Simulation summary

underdense amorphous InGaZnO4 of density 5.53 g/cm³, O atom (bonded to 1 In, 1 Ga and 1 Zn; 3.16 Å from the defect) at interstitial H (charge -1; as H on metal; nearest metals Zn at 1.7 Å, In at 1.9 Å, Ga at 3.1 Å, Ga at 3.4 Å and Zn at 3.4 Å) by LAK on r²SCAN geometries (remark: such values missed their lab check; a learned potential made the glass; usually not the lowest form at this charge) -> electric quadrupole coupling constant C_Q of the O-17 nucleus 4.69 MHz